Relaxed structures from a DFT study of interstitial H near the interface of Al2O3 on As-terminated GaAs(001)

They can include metastable forms and reference structures, such as a clean host or a free molecule. Learned potentials proposed many of the starting structures, and made any amorphous part.

A periodic cell (Al56As56Ga48H5O78, net moment 1 μB), relaxed in r2SCAN:
243
Lattice="11.3358 0 0 0 11.3358 0 -0.0883 -0.3394 31.3893" pbc="T T T"
As 10.064 3.933 0.225
As 3.57 3.547 0.284
As 1.155 6.572 0.312
As 0.835 0.39 0.382
H 0.038 5.398 0.399
As 7.486 7.311 0.354
As 10.281 10.01 0.558
As 4.807 10.138 0.753
As 6.511 0.571 0.933
Ga 8.481 5.384 1.572
Ga 11.248 2.464 1.744
Ga 2.686 5.285 1.739
Ga 5.313 2.67 1.75
Ga 0.011 8.063 1.84
Ga 5.853 8.184 1.917
Ga 2.719 11.018 1.904
Ga 8.533 10.919 2.083
As 7.024 3.943 3.031
As 4.21 6.747 3.092
As 1.335 3.862 3.233
As 9.83 6.715 3.204
As 4.095 1.163 3.306
As 9.885 1.153 3.308
As 1.413 9.486 3.274
As 7.114 9.541 3.482
Ga 5.629 5.341 4.533
Ga 8.392 2.58 4.615
Ga 11.256 5.297 4.618
Ga 2.722 2.543 4.743
Ga 2.845 8.085 4.653
Ga -0.014 10.98 4.654
Ga 5.585 11.049 4.689
Ga 8.522 8.076 4.777
As 4.228 3.96 6.036
As 1.383 6.694 6.033
As 1.355 1.06 6.104
As 7.034 1.126 6.052
As 9.835 3.928 6.063
As 7.012 6.688 6.075
As 4.198 9.572 6.06
As 9.925 9.573 6.089
Ga 5.62 2.535 7.47
Ga 11.256 2.486 7.48
Ga 2.802 5.33 7.489
Ga 8.44 5.315 7.511
Ga 0.006 8.14 7.471
Ga 5.627 8.166 7.473
Ga 2.791 10.983 7.506
Ga 8.467 11.01 7.462
As 4.226 1.095 8.871
As 9.865 1.075 8.903
As 1.369 3.897 8.873
As 7.032 3.907 8.913
As 4.21 6.765 8.892
As 9.888 6.751 8.866
As 1.387 9.549 8.899
As 7.055 9.585 8.87
Ga 2.8 2.495 10.302
Ga 8.451 2.494 10.326
Ga 11.287 5.322 10.289
Ga 5.638 5.362 10.306
Ga 2.802 8.162 10.338
Ga 8.478 8.162 10.293
Ga 5.658 11.03 10.293
Ga 11.288 10.958 10.298
As 1.386 1.039 11.669
As 4.223 3.949 11.691
As 9.835 3.957 11.709
As 1.377 6.711 11.712
As 7.077 6.752 11.724
As 4.235 9.619 11.688
As 9.863 9.562 11.729
As 7.077 1.071 11.75
Ga 11.251 2.459 13.001
Ga 5.682 2.579 13.097
Ga 11.259 8.093 13.112
Ga 5.682 8.233 13.079
Ga 2.831 11.017 13.139
Ga 2.803 5.321 13.158
Ga 8.443 5.346 13.238
Ga 8.488 10.981 13.21
As 1.363 3.775 14.412
As 1.384 9.5 14.449
As 9.954 1.097 14.516
As 4.259 1.201 14.469
As 4.29 6.824 14.486
As 7.038 9.549 14.612
As 7.032 3.904 14.663
As 9.904 6.74 14.657
Ga 11.232 5.04 15.88
Ga 2.837 8.191 15.915
Ga 0.114 10.986 15.888
Ga 5.672 11.158 15.892
Ga 2.798 2.507 15.976
Ga 5.491 5.326 16.015
Ga 8.537 2.441 16.051
Ga 8.54 8.23 16.128
As 1.917 6.078 16.982
As 3.72 10.215 17.139
As 9.569 10.176 17.117
As 1.859 0.623 17.375
As 3.699 4.356 17.418
As 7.048 1.057 17.518
As 10.15 3.575 17.454
As 7.065 6.679 17.484
H 5.951 2.147 17.676
H 1.421 6.316 18.391
Al 8.734 5.197 18.552
Al 10.084 9.897 19.385
Al 4.299 10.278 19.487
O 9.776 6.137 19.601
Al 6.457 7.393 19.718
O 10.968 8.375 19.865
O 5.124 8.743 19.991
O 5.358 0.31 20.085
O 8.254 4.341 20.11
O 8.455 10.183 20.092
O 2.773 1.994 20.243
O 2.292 7.507 20.181
O 2.634 10.332 20.158
Al 7.309 0.159 20.312
Al 1.519 0.591 20.398
O 5.526 3.271 20.442
Al 1.251 9.092 20.351
O 0.121 10.676 20.38
O 0.419 4.64 20.544
O 5.188 6.267 20.455
O 8.285 1.637 20.579
Al 4.488 1.815 20.58
O 0.296 1.981 20.595
Al 1.606 5.923 20.749
Al 3.993 7.562 20.673
O 7.833 7.768 20.737
O 2.903 4.692 20.772
Al 9.702 7.461 20.832
Al 7.3 3.123 20.859
Al 1.581 3.283 20.901
Al 9.951 4.819 20.894
Al 4.638 4.715 21.157
Al 10.018 1.716 21.299
Al 7.936 9.242 21.825
O 9.726 3.321 22.08
O 10.096 6.199 22.054
O 9.672 8.947 22.092
O 1.119 9.065 22.129
O 7.229 10.909 22.106
O 1.81 0.611 22.265
O 4.418 1.694 22.349
Al 10.999 10.148 22.35
O 3.819 7.745 22.405
O 10.211 0.425 22.468
O 1.457 6.377 22.466
O 7.011 2.885 22.621
H 8.045 5.242 22.739
O 1.515 3.441 22.837
O 4.846 4.528 22.88
Al 3.43 0.379 23.022
Al 2.127 7.936 22.991
O 4.201 10.244 22.998
O 6.742 8.497 23.12
Al 5.014 8.8 23.229
Al 8.565 3.129 23.449
Al 1.366 1.805 23.535
Al 5.46 2.593 23.462
Al 1.295 5.065 23.632
Al 9.334 5.834 23.618
Al 7.522 0.214 23.742
O 8.654 1.528 24.154
O 11.249 10.351 24.157
O 6.01 0.898 24.377
O 8.745 7.32 24.413
Al 10.063 0.415 24.467
O 2.745 1.121 24.494
O 11.049 5.33 24.483
O 8.685 10.389 24.533
O -0.017 1.821 24.579
Al 4.606 5.032 24.612
O 2.731 5.573 24.595
O 8.681 4.275 24.743
O 2.12 8.535 24.654
Al 6.826 7.57 24.753
O 4.999 8.167 24.89
O 4.951 3.291 24.971
O 6.328 5.86 25.068
Al 9.136 8.835 25.28
Al 0.807 9.548 25.383
Al 3.587 8.886 25.745
Al 7.543 4.856 25.943
Al 5.572 0.303 25.987
O 4.194 10.528 25.967
Al 2.807 0.53 26.183
Al 10.717 5.086 26.232
O 7.602 8.465 26.234
O 10.741 8.745 26.243
Al -0.03 2.016 26.34
Al 2.657 5.973 26.366
O 10.282 0.566 26.493
O 4.096 4.997 26.507
O 1.778 10.443 26.466
Al 4.719 3.354 26.736
O 9.019 5.687 26.738
O 4.435 1.467 26.845
O 1.684 1.902 26.819
O 6.943 -0.001 26.931
O 0.998 5.628 26.904
O 3.151 7.635 26.937
O 10.62 3.499 26.981
O 6.527 3.815 27.029
Al 7.72 8.355 27.96
Al 11.107 8.687 28.047
Al 10.306 0.343 28.25
O 3.759 3.116 28.439
Al 8.855 5.649 28.499
Al 6.92 0.083 28.642
Al 1.713 2.349 28.559
O 7.413 6.716 28.558
O 9.412 8.573 28.596
Al 4.43 1.359 28.74
O 1.013 7.61 28.65
Al 2.92 7.686 28.732
O 0.133 10.339 28.681
O 11.163 1.789 28.779
Al 6.796 3.542 28.774
Al 0.987 5.729 28.822
O 8.485 3.972 28.948
O 10.523 5.485 28.942
O 5.117 -0.279 29.017
O 6.225 1.889 29.023
Al 10.56 3.566 28.964
O 2.857 5.875 29.025
O 8.787 0.023 29.111
O 2.635 0.875 29.075
O 1.079 3.896 29.109
O 7.127 9.505 29.202
O 4.8 7.766 29.31
O 5.635 4.839 29.442
O 2.894 9.407 29.37
Al 1.708 10.733 29.518
Al 3.862 4.48 29.613
Al 4.692 9.52 29.748
Al 6.073 6.554 29.763
Al 8.82 9.72 29.905
H 6.807 0.37 30.865

A periodic cell (Al56As56Ga48H5O78, charge -1), relaxed in r2SCAN:
243
Lattice="11.3358 0 0 0 11.3358 0 -0.0883 -0.3394 31.3893" pbc="T T T"
As 9.591 3.446 0.228
As 3.647 3.574 0.304
As 1.166 6.587 0.344
As 0.889 0.438 0.412
As 7.524 7.317 0.353
H 0.096 5.534 0.575
As 10.337 10.059 0.585
As 4.863 10.175 0.733
As 6.569 0.614 0.946
Ga 8.556 5.327 1.48
Ga 11.197 2.521 1.731
Ga 2.728 5.304 1.742
Ga 5.381 2.708 1.775
Ga 0.048 8.102 1.863
Ga 5.891 8.204 1.897
Ga 2.772 11.041 1.902
Ga 8.581 10.965 2.102
As 7.066 3.989 3.055
As 4.247 6.769 3.096
As 1.342 3.88 3.208
As 9.844 6.716 3.168
As 4.133 1.187 3.307
As 1.452 9.521 3.287
As 9.938 1.162 3.356
As 7.143 9.562 3.472
Ga 5.649 5.35 4.535
Ga 8.411 2.591 4.612
Ga 11.272 5.317 4.591
Ga 2.87 8.096 4.647
Ga 2.723 2.554 4.717
Ga 8.54 8.071 4.746
Ga 0.009 10.982 4.677
Ga 5.607 11.059 4.68
As 4.228 3.968 6.026
As 1.396 6.704 6.024
As 1.377 1.073 6.11
As 7.049 1.136 6.051
As 9.855 3.945 6.056
As 7.028 6.703 6.074
As 4.217 9.584 6.059
As 9.935 9.562 6.086
Ga 8.476 11.01 7.443
Ga 5.621 2.541 7.451
Ga 11.265 2.498 7.466
Ga 2.807 5.335 7.474
Ga 8.452 5.322 7.497
Ga 0.015 8.136 7.461
Ga 5.64 8.174 7.463
Ga 2.808 10.99 7.498
As 4.234 1.102 8.868
As 9.87 1.078 8.887
As 1.373 3.904 8.867
As 7.035 3.912 8.898
As 4.214 6.771 8.88
As 9.895 6.752 8.863
As 1.393 9.553 8.887
As 7.062 9.592 8.863
Ga 2.799 2.496 10.286
Ga 8.449 2.492 10.303
Ga 11.286 5.319 10.277
Ga 5.636 5.362 10.286
Ga 2.801 8.161 10.319
Ga 8.477 8.164 10.275
Ga 5.661 11.031 10.28
Ga 11.286 10.957 10.276
As 1.379 1.038 11.649
As 7.077 1.071 11.738
As 4.218 3.952 11.677
As 9.829 3.952 11.694
As 1.371 6.711 11.699
As 7.073 6.752 11.706
As 4.231 9.618 11.671
As 9.858 9.563 11.714
Ga 11.237 2.446 12.98
Ga 5.675 2.576 13.074
Ga 2.79 5.316 13.139
Ga 11.244 8.086 13.092
Ga 5.673 8.227 13.056
Ga 2.818 11.01 13.111
Ga 8.433 5.342 13.213
Ga 8.479 10.974 13.194
As 4.243 1.196 14.436
As 1.343 3.766 14.39
As 1.365 9.496 14.422
As 9.94 1.09 14.504
As 4.278 6.819 14.465
As 7.022 3.903 14.639
As 9.886 6.733 14.641
As 7.022 9.541 14.594
Ga 2.778 2.49 15.943
Ga 11.209 5.029 15.857
Ga 2.817 8.186 15.881
Ga 0.099 10.976 15.869
Ga 5.656 11.16 15.86
Ga 8.509 2.43 16.028
Ga 5.475 5.316 15.987
Ga 8.521 8.225 16.111
As 1.899 6.064 16.942
As 3.689 10.214 17.091
As 9.562 10.156 17.106
As 1.841 0.615 17.346
As 10.118 3.572 17.442
As 3.68 4.344 17.382
As 7.007 1.068 17.486
As 7.033 6.664 17.475
H 5.909 2.159 17.598
H 1.396 6.286 18.348
Al 8.669 5.16 18.543
Al 9.992 9.831 19.382
Al 4.217 10.212 19.436
O 9.681 6.08 19.647
Al 6.334 7.349 19.694
O 10.825 8.303 19.908
O 5.013 8.668 19.902
O 5.31 0.204 20.061
O 8.165 4.267 20.089
O 2.154 7.441 20.119
O 8.367 10.097 20.059
O 2.558 10.243 20.138
O 2.719 1.917 20.255
O 5.456 3.166 20.342
Al 1.132 9.022 20.341
Al 7.243 0.051 20.357
O 5.053 6.212 20.408
O 0.05 10.612 20.357
Al 1.483 0.495 20.453
O 8.222 1.539 20.575
Al 4.437 1.709 20.564
O 0.254 1.888 20.63
O 0.301 4.575 20.564
Al 3.86 7.526 20.614
O 2.781 4.629 20.678
Al 1.494 5.863 20.703
Al 7.216 3.018 20.788
O 7.658 7.707 20.789
Al 1.506 3.22 20.884
Al 9.843 4.72 20.888
Al 9.52 7.395 20.865
Al 4.529 4.617 21.028
Al 9.962 1.616 21.297
O 9.671 3.239 22.043
Al 7.782 9.127 21.96
O 9.677 6.027 22.116
O 9.533 8.844 22.108
O 0.977 8.991 22.119
O 7.181 10.845 22.142
O 1.854 0.503 22.29
O 4.469 1.56 22.319
O 3.622 7.837 22.291
O 1.322 6.312 22.426
Al 10.859 10.028 22.374
O 10.13 0.323 22.469
O 6.997 2.931 22.566
O 4.715 4.308 22.725
O 1.485 3.382 22.808
Al 1.999 7.878 22.982
Al 3.498 0.278 23.07
O 4.183 10.112 23.227
O 6.669 8.442 23.258
Al 5.395 2.664 23.394
Al 8.544 3.073 23.412
Al 4.88 8.553 23.382
Al 1.431 1.742 23.507
Al 1.31 5 23.618
H 4.868 6.586 23.643
Al 7.473 0.21 23.767
Al 9.543 5.953 23.85
O 8.645 1.532 24.175
O 11.11 10.189 24.183
O 6.001 0.959 24.38
O 8.549 4.508 24.393
Al 4.642 5.197 24.448
Al 10.034 0.363 24.478
O 2.824 1.157 24.483
O 0.033 1.654 24.507
O 11.123 5.38 24.536
O 8.913 7.428 24.477
O 2.664 5.509 24.595
O 2.052 8.422 24.647
O 8.626 10.416 24.571
O 5.091 3.463 24.918
Al 6.723 7.697 24.974
O 6.476 5.988 25.244
O 4.998 8.363 25.153
Al 9.191 8.911 25.353
Al 0.786 9.463 25.377
Al 3.489 9.083 25.85
Al 7.625 4.891 25.921
Al 5.633 0.431 26.029
O 4.26 10.673 26.122
Al 2.884 0.581 26.183
Al 0.026 1.962 26.256
Al 10.881 5.081 26.316
Al 2.697 6.053 26.331
O 7.679 8.544 26.325
O 1.927 10.359 26.296
O 10.772 8.769 26.356
O 10.331 0.53 26.501
O 4.15 5.122 26.482
O 10.691 3.448 26.684
Al 4.802 3.501 26.678
O 9.138 5.613 26.698
O 4.505 1.634 26.822
O 1.708 1.85 26.822
O 7.024 0.141 26.949
O 6.623 3.849 27.019
O 1.088 5.661 26.999
O 3.09 7.719 26.967
Al 7.792 8.404 28.044
Al 11.156 8.749 28.145
Al 10.351 0.417 28.278
O 3.754 3.201 28.438
Al 1.719 2.405 28.55
Al 8.928 5.619 28.47
O 7.518 6.736 28.558
Al 6.961 0.188 28.66
Al 4.462 1.46 28.723
O 1.037 7.653 28.748
O 9.463 8.659 28.69
O 0.23 10.426 28.676
O 11.182 1.882 28.805
Al 6.838 3.594 28.782
Al 2.96 7.734 28.759
Al 1.045 5.765 28.917
O 5.159 -0.193 29.001
O 6.247 1.962 29.048
O 8.51 4.006 28.982
O 10.574 5.458 28.998
O 8.83 0.086 29.134
O 2.675 0.939 29.071
O 2.908 5.941 29.118
O 1.128 3.923 29.243
O 7.151 9.572 29.247
O 4.877 7.823 29.276
Al 10.611 3.584 29.444
O 5.67 4.889 29.421
O 2.962 9.466 29.374
Al 3.903 4.526 29.635
Al 1.783 10.797 29.569
Al 6.135 6.591 29.738
Al 4.783 9.581 29.714
Al 8.84 9.812 29.969
H 6.863 0.448 30.883

A periodic cell (Al56As56Ga48H5O78, charge -1), relaxed in r2SCAN:
243
Lattice="11.3358 0 0 0 11.3358 0 -0.0883 -0.3394 31.3893" pbc="T T T"
As 9.626 3.458 0.067
As 3.629 3.533 0.279
As 1.146 6.549 0.286
As 7.512 7.27 0.33
As 0.871 0.383 0.369
H 0.078 5.488 0.504
As 10.309 10.011 0.557
As 4.842 10.132 0.752
As 6.55 0.575 0.926
Ga 8.568 5.265 1.41
Ga 11.167 2.5 1.625
Ga 2.704 5.271 1.709
Ga 5.37 2.669 1.757
Ga 0.03 8.069 1.82
Ga 5.891 8.163 1.893
Ga 2.743 11.012 1.888
Ga 8.568 10.935 2.081
As 7.066 3.961 3.019
As 4.231 6.736 3.074
As 9.835 6.675 3.131
As 1.312 3.846 3.165
As 4.115 1.16 3.291
As 9.933 1.154 3.302
As 1.434 9.483 3.266
As 7.14 9.534 3.46
Ga 5.65 5.326 4.511
Ga 8.412 2.569 4.586
Ga 11.269 5.295 4.567
Ga 2.863 8.075 4.632
Ga -0.001 10.973 4.644
Ga 2.711 2.545 4.691
Ga 8.549 8.044 4.725
Ga 5.603 11.039 4.669
As 7.049 1.12 6.037
As 9.852 3.929 6.041
As 4.224 3.952 6.009
As 1.391 6.685 6.013
As 4.213 9.566 6.049
As 1.371 1.06 6.09
As 7.027 6.686 6.057
As 9.935 9.55 6.066
Ga 5.624 2.531 7.441
Ga 8.48 10.998 7.435
Ga 11.268 2.489 7.458
Ga 2.811 5.325 7.466
Ga 8.454 5.312 7.489
Ga 0.018 8.132 7.451
Ga 5.645 8.163 7.456
Ga 2.807 10.984 7.489
As 4.237 1.097 8.866
As 9.874 1.072 8.885
As 1.377 3.898 8.866
As 7.035 3.906 8.895
As 4.219 6.763 8.879
As 9.898 6.75 8.86
As 1.395 9.55 8.887
As 7.067 9.585 8.863
Ga 2.809 2.498 10.293
Ga 8.458 2.493 10.305
Ga 11.295 5.323 10.28
Ga 5.642 5.359 10.295
Ga 2.81 8.162 10.322
Ga 8.488 8.165 10.285
Ga 5.672 11.034 10.283
Ga 11.295 10.962 10.285
As 1.389 1.046 11.666
As 7.086 1.082 11.749
As 4.224 3.955 11.697
As 9.837 3.957 11.701
As 1.381 6.716 11.71
As 7.085 6.75 11.718
As 4.244 9.621 11.677
As 9.866 9.573 11.73
Ga 11.253 2.466 13.001
Ga 5.691 2.589 13.101
Ga 11.26 8.098 13.109
Ga 5.688 8.234 13.068
Ga 2.84 11.021 13.124
Ga 2.799 5.326 13.165
Ga 8.448 5.345 13.235
Ga 8.494 10.997 13.215
As 1.345 3.787 14.431
As 1.391 9.509 14.437
As 9.959 1.116 14.535
As 4.262 1.206 14.464
As 4.297 6.832 14.486
As 7.038 9.555 14.606
As 7.036 3.917 14.683
As 9.901 6.744 14.658
Ga 11.218 5.059 15.914
Ga 2.838 8.201 15.906
Ga 0.133 10.998 15.881
Ga 5.654 11.144 15.89
Ga 2.804 2.516 15.97
Ga 5.494 5.35 16.036
Ga 8.547 2.464 16.08
Ga 8.537 8.239 16.123
As 1.921 6.093 16.985
As 9.612 10.148 17.114
As 3.71 10.215 17.149
As 1.869 0.637 17.372
As 3.696 4.365 17.421
As 7.048 1.042 17.506
As 10.094 3.648 17.526
As 7.03 6.76 17.526
H 5.966 2.135 17.698
H 1.459 6.35 18.398
Al 8.651 5.27 18.625
Al 10.079 9.876 19.388
Al 4.256 10.317 19.507
O 9.685 6.184 19.714
Al 6.382 7.462 19.772
O 5.308 0.361 20.038
O 10.9 8.362 19.965
O 5.061 8.789 20.031
O 8.449 10.216 20.045
Al 7.317 0.246 20.18
O 8.125 4.43 20.194
O 2.209 7.527 20.199
O 2.594 10.356 20.173
O 2.727 2.027 20.29
Al 1.484 0.616 20.409
O 5.091 6.303 20.367
Al 1.199 9.111 20.391
O 0.1 10.692 20.35
O 8.282 1.734 20.451
O 5.446 3.294 20.465
Al 4.438 1.827 20.625
O 0.258 2.013 20.583
O 0.318 4.685 20.647
Al 3.916 7.595 20.692
O 2.805 4.725 20.773
Al 1.522 5.963 20.809
Al 7.214 3.131 20.864
Al 1.522 3.316 20.941
Al 9.848 4.809 20.944
O 7.707 7.874 20.869
Al 9.576 7.493 20.958
Al 4.562 4.775 21.145
Al 9.973 1.721 21.255
Al 7.929 9.449 21.797
O 7.286 -0.185 21.97
O 9.642 3.3 22.083
O 9.632 9.005 22.134
O 9.724 6.101 22.181
O 1.076 9.098 22.165
O 1.756 0.609 22.27
O 4.4 1.612 22.386
O 3.731 7.765 22.404
Al 10.982 10.204 22.402
O 10.178 0.464 22.45
O 1.322 6.419 22.53
O 6.956 2.884 22.627
O 4.766 4.792 22.829
O 1.478 3.443 22.879
Al 3.367 0.287 23.027
H 6.1 7.24 23.046
Al 2.094 7.976 23.037
O 4.153 10.157 23.021
Al 5.106 8.731 23.215
Al 8.533 2.961 23.448
O 6.872 9.303 23.432
Al 1.323 1.785 23.567
Al 5.546 2.27 23.553
Al 1.323 5.071 23.688
Al 7.443 -0.137 23.776
Al 9.506 5.871 23.887
O 8.54 1.423 24.216
O -0.028 10.452 24.174
O 5.99 0.726 24.418
O 8.506 4.429 24.402
O 8.701 7.336 24.397
O 2.704 1.064 24.502
Al 10.024 0.424 24.57
O -0.069 1.859 24.611
Al 4.645 5.038 24.553
O 11.087 5.339 24.626
O 2.73 5.605 24.618
Al 6.751 7.568 24.673
O 2.083 8.563 24.703
O 8.816 10.377 24.652
O 4.997 3.26 24.868
O 4.996 8.201 24.925
O 6.294 5.86 25.137
Al 9.096 8.799 25.35
Al 0.78 9.59 25.419
Al 3.59 8.847 25.743
Al 7.515 4.833 25.871
Al 5.542 0.192 26.047
O 4.115 10.498 26.05
Al 2.774 0.521 26.212
O 7.58 8.425 26.255
O 10.739 8.712 26.251
Al -0.014 2.005 26.389
Al 10.816 5.082 26.43
Al 2.722 5.94 26.393
O 10.287 0.566 26.531
O 4.124 4.922 26.467
O 1.68 10.506 26.537
O 9.018 5.597 26.633
Al 4.755 3.297 26.66
O 4.453 1.449 26.822
O 1.712 1.946 26.813
O 3.18 7.605 26.948
O 6.935 -0.094 26.956
O 10.611 3.463 27.013
O 6.563 3.734 26.958
O 1.101 5.578 26.976
Al 7.7 8.356 27.972
Al 11.112 8.662 28.067
Al 10.326 0.323 28.284
O 3.759 3.09 28.434
Al 8.845 5.625 28.418
O 7.425 6.697 28.52
Al 1.741 2.357 28.57
O 9.407 8.553 28.596
Al 6.932 0.068 28.665
Al 4.439 1.349 28.735
Al 6.806 3.517 28.73
O 1.035 7.597 28.66
Al 2.949 7.672 28.737
O 0.126 10.303 28.718
O 11.221 1.756 28.776
O 10.538 5.483 28.791
O 8.467 3.987 28.889
Al 1.028 5.718 28.898
O 5.126 -0.286 29.024
O 2.649 0.853 29.047
O 6.236 1.87 28.991
O 2.902 5.861 29.046
O 8.795 -0.007 29.114
Al 10.559 3.526 29.091
O 1.082 3.883 29.176
O 7.124 9.487 29.238
O 4.829 7.753 29.301
O 5.656 4.818 29.386
O 2.92 9.39 29.37
Al 1.725 10.712 29.505
Al 3.898 4.453 29.603
Al 6.098 6.528 29.742
Al 4.722 9.505 29.752
Al 8.829 9.693 29.921
H 6.841 0.399 30.862

A periodic cell (Al56As56Ga48H5O78, charge -1), relaxed in r2SCAN:
243
Lattice="11.3358 0 0 0 11.3358 0 -0.0883 -0.3394 31.3893" pbc="T T T"
As 9.574 3.425 0.21
As 3.649 3.551 0.264
As 1.169 6.566 0.318
As 7.511 7.283 0.337
As 0.874 0.403 0.401
H 0.099 5.509 0.534
As 10.324 10.024 0.567
As 4.851 10.144 0.736
As 6.56 0.585 0.935
Ga 8.541 5.299 1.487
Ga 11.179 2.5 1.731
Ga 2.725 5.273 1.73
Ga 5.374 2.683 1.768
Ga 0.043 8.07 1.858
Ga 5.885 8.169 1.903
Ga 2.758 11.012 1.91
Ga 8.574 10.934 2.102
As 7.059 3.956 3.063
As 4.239 6.735 3.103
As 1.339 3.853 3.206
As 9.841 6.685 3.17
As 4.128 1.161 3.306
As 1.443 9.487 3.292
As 9.931 1.132 3.358
As 7.139 9.531 3.476
Ga 8.408 2.559 4.637
Ga 5.646 5.319 4.557
Ga 11.272 5.292 4.612
Ga 2.724 2.527 4.733
Ga 2.862 8.066 4.669
Ga 0.005 10.954 4.697
Ga 5.605 11.03 4.701
Ga 8.541 8.043 4.764
As 1.38 1.044 6.129
As 7.047 1.104 6.08
As 4.232 3.935 6.052
As 9.857 3.917 6.078
As 1.389 6.68 6.057
As 7.031 6.672 6.094
As 9.935 9.533 6.11
As 4.215 9.553 6.082
Ga 5.626 2.51 7.501
Ga 11.272 2.47 7.503
Ga 2.809 5.303 7.507
Ga 8.455 5.294 7.537
Ga 0.008 8.117 7.516
Ga 5.64 8.14 7.498
Ga 2.808 10.961 7.54
Ga 8.479 10.977 7.487
As 9.881 1.048 8.926
As 4.233 1.07 8.917
As 1.386 3.87 8.906
As 7.045 3.883 8.948
As 4.216 6.734 8.916
As 9.891 6.723 8.918
As 1.395 9.532 8.944
As 7.063 9.555 8.902
Ga -0.026 5.294 10.328
Ga 5.628 5.323 10.349
Ga 8.46 8.128 10.349
Ga 5.664 10.991 10.333
Ga 2.803 2.466 10.358
Ga 8.476 2.465 10.361
Ga 2.806 8.122 10.375
Ga 11.297 10.951 10.355
As 9.879 3.917 11.75
As 4.232 9.578 11.727
As 1.385 1.034 11.755
As 7.083 1.045 11.775
As 4.213 3.921 11.759
As 1.395 6.668 11.769
As 7.038 6.719 11.783
As 9.865 9.533 11.764
Ga -0.031 2.492 13.142
Ga 5.679 2.53 13.143
Ga 11.264 8.061 13.149
Ga 8.455 5.3 13.232
Ga 5.604 8.165 13.174
Ga 2.827 10.963 13.189
Ga 8.488 10.959 13.237
Ga 2.802 5.284 13.271
As 4.272 1.126 14.521
As 1.398 9.434 14.503
As 9.96 1.064 14.564
As 1.41 3.779 14.633
As 4.229 6.77 14.646
As 7.03 9.511 14.62
As 7.087 3.841 14.662
As 9.909 6.667 14.651
Ga 0.117 10.935 15.905
Ga 5.6 5.26 16.027
Ga 5.641 11.048 15.951
Ga 2.887 2.4 16.122
Ga 8.525 2.369 16.107
Ga 11.254 5.101 16.057
Ga 2.635 8.013 16.109
Ga 8.582 8.207 16.063
As 9.557 10.139 17.121
As 3.675 10.105 17.181
As 3.842 4.313 17.323
As 1.843 0.543 17.433
As 7.098 6.717 17.424
As 10.072 3.551 17.527
As 7.018 0.964 17.564
As 1.198 6.552 17.568
H 0.101 7.607 17.632
H 5.928 2.034 17.736
Al 8.657 5.199 18.558
Al 10.03 9.841 19.385
Al 4.235 10.23 19.518
Al 4.367 4.581 19.621
O 9.695 6.122 19.64
Al 6.375 7.424 19.598
O 10.88 8.339 19.972
O 5.084 8.716 20.044
O 5.287 0.268 20.113
O 8.111 4.372 20.148
O 5.067 6.198 20.085
O 8.405 10.153 20.109
Al 7.243 0.142 20.23
O 2.279 7.597 20.172
O 2.582 10.355 20.2
O 2.719 1.993 20.255
O 5.431 3.208 20.292
Al 1.448 5.955 20.3
Al 1.47 0.58 20.368
O 2.751 4.687 20.408
Al 1.21 9.093 20.363
O 0.055 10.655 20.374
O 8.182 1.635 20.596
Al 4.422 1.775 20.591
O 0.237 1.959 20.598
O 0.273 4.619 20.569
Al 3.959 7.458 20.667
O 7.694 7.747 20.732
Al 7.154 3.11 20.805
Al 1.506 3.316 20.831
Al 9.84 4.761 20.877
Al 9.554 7.423 20.867
Al 9.948 1.674 21.264
Al 7.837 9.23 21.809
O 9.647 3.282 22.047
O 9.658 6.065 22.112
O 9.56 8.884 22.126
O 1.049 9.061 22.137
O 7.169 10.905 22.101
O 1.778 0.599 22.248
O 1.378 6.344 22.265
Al 10.904 10.093 22.322
O 10.098 0.374 22.445
O 4.415 1.676 22.364
O 3.78 7.766 22.372
O 6.909 2.997 22.614
H 5.723 5.488 22.563
O 1.539 3.462 22.774
O 4.866 5.233 22.905
Al 2.069 7.863 22.893
Al 3.382 0.349 22.987
O 4.195 10.251 23.084
O 6.698 8.5 23.169
Al 4.949 8.767 23.248
Al 8.524 3.096 23.393
Al 1.395 1.833 23.474
Al 5.499 2.386 23.546
Al 1.35 5.107 23.503
Al 7.534 0.18 23.716
Al 9.534 5.971 23.825
O 11.164 10.286 24.134
O 8.619 1.553 24.16
Al 10.053 0.401 24.435
O 6.05 0.886 24.412
O 8.519 4.538 24.372
O 2.762 1.147 24.461
O -0.002 1.744 24.474
O 11.134 5.437 24.49
O 8.777 7.4 24.471
Al 4.629 5.205 24.64
O 2.693 5.613 24.566
O 2.058 8.435 24.582
O 8.656 10.42 24.561
O 4.925 3.403 24.829
Al 6.767 7.687 24.845
O 4.926 8.195 24.929
O 6.362 5.977 25.154
Al 9.147 8.902 25.333
Al 0.784 9.473 25.303
Al 3.466 8.981 25.746
Al 7.579 4.914 25.879
Al 5.623 0.309 26.045
O 4.256 10.56 26.001
Al 2.855 0.522 26.138
Al 0.01 1.981 26.228
Al 10.857 5.083 26.261
Al 2.653 6.032 26.335
O 7.605 8.544 26.28
O 10.752 8.757 26.269
O 1.908 10.32 26.293
O 10.324 0.545 26.461
O 4.114 5.065 26.46
Al 4.73 3.404 26.655
O 10.663 3.46 26.664
O 9.097 5.624 26.659
O 4.473 1.527 26.782
O 1.689 1.822 26.802
O 6.563 3.821 26.924
O 3.113 7.679 26.928
O 7.014 0.049 26.957
O 1.054 5.641 26.972
Al 7.755 8.402 28.006
Al 11.144 8.741 28.075
Al 10.329 0.401 28.236
O 3.793 3.171 28.368
Al 8.902 5.611 28.44
Al 1.65 2.351 28.536
O 7.488 6.73 28.516
O 9.446 8.647 28.613
O 0.208 10.411 28.634
Al 6.949 0.147 28.67
Al 4.437 1.42 28.713
Al 6.8 3.574 28.712
O 1.022 7.638 28.684
Al 2.947 7.716 28.726
O 11.15 1.867 28.779
O 8.466 3.994 28.916
Al 1.019 5.747 28.901
O 5.133 -0.23 28.985
O 6.23 1.932 28.986
O 10.546 5.441 28.977
O 2.89 5.911 29.045
O 8.823 0.062 29.108
O 2.648 0.919 29.059
O 1.114 3.898 29.207
O 7.148 9.55 29.237
O 4.853 7.802 29.257
Al 10.588 3.574 29.431
O 5.654 4.877 29.357
O 2.933 9.44 29.355
Al 3.892 4.498 29.588
Al 1.752 10.769 29.561
Al 6.12 6.572 29.723
Al 4.743 9.554 29.724
Al 8.847 9.78 29.937
H 6.861 0.407 30.867
